According to r²SCAN+rVV10, against HSE06's band edges, zirconium incorporated on the niobium sublattice (Zr<sub>Nb</sub>) in NbS<sub>2</sub>Br<sub>2</sub> [C2/m] has a depth ΔE of the deepest defect level from the closer of E<sub>c</sub> and E<sub>v</sub> of 0.78 eV, an E<sub>C</sub> − E<sub>D</sub> of 2.05 eV, an acceptor ionization energy of 1.56 eV, a classical energy barrier to non-radiative capture at the defect of 1.41 eV and an acceptor-related emission peak energy of 1.27 eV.

At the r²SCAN level, MgAg<sub>6</sub>Al [P4/mmm] shows a density ρ of 8.51 g/cc, a signed distance to the hull of all other phases (positive above) of 23 meV atom⁻¹, an E<sub>coh</sub> of 2.89 eV/atom and an electronic DOS g(E<sub>F</sub>) of 0.26 per eV per atom.

According to r²SCAN, Ba2Rh2Pb [Immm] has a modulus of rigidity of 21 GPa and a Young's modulus (Y) of 54 GPa.

According to r²SCAN+U, Rb<sub>2</sub>WF<sub>6</sub> [I4/mmm] has a modulus of rigidity of 5 GPa and a Young's modulus (Y) of 13 GPa.

At the r²SCAN level, TaV (010) [Cmmm] shows a surface formation energy of 2.35 J m-2.

According to r²SCAN, Ca<sub>2</sub>HfO<sub>4</sub> (111) [Pbam] has a H adsorption energy at an anion site of 0.45 eV.

According to r²SCAN, Mn3WS6 [R3] has a bulk modulus B of 59 GPa.

At the r²SCAN level, Mo<sub>6</sub>GeSi [Pm-3] shows a formation energy per atom of -0.24 eV/atom.